| Formula | Symmetry | System | Theory | Polycrystalline shear wave velocity [km/s] | Debye characteristic temperature from elastic data [K] | observed |
|---|---|---|---|---|---|---|
| LaMn₂AlGaSi | No. 99 | - | DFT-PBEsol | 2.922 | 375.4 | - |
| Mg₂SiGeO₆ | No. 146 | - | DFT (LDA) | 5.139 | 815.0 | - |
| InAl₄P₅ | No. 82 | - | DFT-PBEsol | 3.812 | 456.0 | - |
| hcp In | P63/mmc | started as Cmcm | DFT-PBEsol | 0.655 | 75.31 | In (I4/mmm): transverse speed of sound 0.74 km/s (293 K); In (phase not stated): Debye temperature 108 K (low temperature limit) |
| BaCaGe₄S₁₀ | No. 1 | - | DFT-PBEsol | 2.305 | 272.6 | - |
| Ag2FeSiS4 | Fmm2 | - | DFT-r2SCAN | 2.157 | 263.4 | - |
| ZrTi₂Os₃ | No. 164 | - | PET-OMAD-S (machine-learned potential) | 2.753 | 368.5 | - |
| In₃Al₂GaP₆ | No. 12 | - | PET-OMAD-S (machine-learned potential) | 3.160 | 397.7 | - |